Simulation summary

C₈H₁₄K₂O₁₂ [No. 14]; r2SCAN+rVV10; shear modulus: 12.1 GPa; Young's modulus: 30.6 GPa; Poisson ratio: 0.27; density: 1.84 g/cm³; hydrostatic bulk modulus: 21.9 GPa; universal anisotropy index: 0.79
Ba₃Pd₂Pt₇ [No. 166]; r2SCAN meta-GGA; plasma frequency: 2.83 eV; rms Fermi velocity: 3.52 ×10⁵ m/s; resistivity times mean free path: 24.0 ×10⁻¹⁶ Ω m²; lowest plasma frequency: 1.26 eV; highest plasma frequency: 3.35 eV; resistivity times mean free path along best axis: 17.5 ×10⁻¹⁶ Ω m²
Ca₂CuIrN₂ [No. 47]; r2SCAN meta-GGA; permittivity at 633 nm (ε1): 2.0; permittivity at 633 nm (ε2): 4.0
Mn2Au4Zn3 [C2/m]; r2SCAN meta-GGA; largest spin moment within a sphere: 4.16 μB